Q: What does r2SCAN+rVV10 give for a (103)-oriented intermetallic Sc5Ga3 surface in #140?
A: The E_surf is 1.61 J/m2.